Computed values

## Sc2Ti2Sn2N (space group I4/mmm)
MACE-MPA-0 (machine-learned potential) results
isotropic shear modulus μ (Hill approximation): 42.99 GPa
VRH-averaged elastic modulus E: 106.5 GPa
second-order elastic constant C11: 133.3 GPa
second-order elastic constant C12: 54.37 GPa
second-order elastic constant C13: 24.48 GPa
second-order elastic constant C33: 138.5 GPa

## Pb4CdS5 (space group I4), (110) surface, 12.9 Å film
hybrid DFT (HSE06) results
mean nearest-neighbour distance: 2.652 angstrom
extent of the slab's atomic coordinates along the surface normal: 11.34 angstrom
minimum distance between any two atoms: 2.500 angstrom

## Hf2MgS4 (space group C2/m), (001) surface, 11.0 Å film
mBEEF results
remark: doubtful: it includes the strain energy of another functional's geometry
surface energy per unit area: 1.6 J/m^2

## ZnHg2Se3 (space group P3m1), substitutional iodine on the selenium site (next to 4 Hg), 1 in 12
DFT (LDA) results
remark: doubtful: it includes the strain energy of another functional's geometry
substitution energy: 0.2 eV

## SrKBr3 (space group Cmcm), (110) surface, 12.6 Å film
vdW-DF-C09 results
conduction band minimum below the vacuum level: 2.2 eV

## BaAgF6 (space group C2/m)
r2SCAN+D3(BJ) results
ΔHf: -2.2 eV atom⁻¹

## Cu2CaSrP2 (space group P-3m1), (11-20) surface, 8.0 Å film
hybrid DFT (HSE06) results
valence band maximum below the vacuum level: 3.7 eV

## MnF2 (space group Pbcn), substitutional aluminum on the manganese site, 1 in 8
LDA+U results
remark: doubtful: the moment doesn't fit the electron count, so bands are partly filled on this k-mesh
total magnetic moment per cell: 5.077 Bohr magnetons
largest local spin magnetic moment μ_spin: 4.710 Bohr magnetons

## BiIn3Te4 (space group I4/mmm), neutral bismuth-on-indium antisite defect (site 2 of 2), 32-atom cell, from the pure elements
DFT (LDA) results
remark: doubtful: it includes the strain energy of another functional's geometry
formation enthalpy: 0.3 eV

## Ni2CoVSi5 (space group Imm2)
DFT-PBEsol results
ΔHf: -0.5 eV atom⁻¹

## LaYIn6 (space group P4/mmm), Zn substituting for In (next to 8 In, 2 La and 2 Y), 1 in 24
DFT (r2SCAN) results
substitution energy: 0.5 eV

## Bi2Sb4SeTe8, neutral selenium-on-antimony antisite defect (site 3 of 4) in a sheet, 30-atom cell
DFT (r2SCAN) results
remark: doubtful
total magnetic moment per cell: 0.333 Bohr magnetons
largest local spin magnetic moment μ_spin: 0.069 Bohr magnetons

## ZrYPSe (space group R3m)
PET-OMat-S (machine-learned potential) results
remark: without LO-TO splitting
ω_max(Γ): 355 1/cm

## InCs2Cl5 (space group P4/mmm), substitutional selenium on the chlorine site (6-fold site), 1 in 20
DFT (r2SCAN) results
computed maximum gap around the Fermi energy: 2.481 eV
computed electronic gap between occupied and empty levels: 0.000 eV

## Zr3O2 (space group R-3c)
DFT (r2SCAN) results
a: 5.604 angstrom
c-axis length: 15.86 angstrom
ρ_calc: 7.061 g/cm³
mean nearest-neighbour distance: 2.257 angstrom
minimum distance between any two atoms: 2.257 angstrom

## In3NiRh2Y3 (space group P-62m)
PET-OMat-S (machine-learned potential) results
second-order elastic constant C44: 46.50 GPa
νH: 0.354
speed of sound (longitudinal, polycrystalline): 4.017 km/s
isotropic aggregate VS: 1.908 km/s
Debye temperature from elastic constants: 231.8 K

## Na2TaVSe4 (space group P-6m2), (11-20) surface, 3.5 Å film
r2SCAN+D3(BJ)-ATM results
net magnetic moment μ: 0.3 μB/atom

## InZrSc2 (space group I4/mmm), (100) surface, 10.9 Å film
DFT (r2SCAN) results
surface energy per unit area: 1.4 J/m^2

## MgGdAg (space group P31m), Y substituting for Gd, 1 in 9
PET-OMat-S (machine-learned potential) results
remark: not the ground state
substitution energy: 0.0 eV

## Nb2S (space group P4/nmm)
DFT (r2SCAN) results
cell volume per atom: 18 Å3/atom

## MoNb2CN2 (space group P3m1), substitutional antimony on the niobium site (next to 3 C and 3 N), 1 in 8
r2SCAN+rVV10+SOC results
DOS near EF (about ±0.4 eV): 0.114 states/eV per atom

## GaCdNO (space group Pca21), (010) surface, 13.8 Å film
DFT-PBEsol results
surface energy per unit area: 0.9 J/m^2

## Pd4Te (space group P-421c), (001) surface, 11.5 Å film
hybrid DFT (HSE06) results
WF: 4.8 eV

## AlZn5Y6 (space group Cmmm), (010) surface, 22.5 Å film
optPBE-vdW results
DOS near EF (about ±0.2 eV): 0.954 states/eV per atom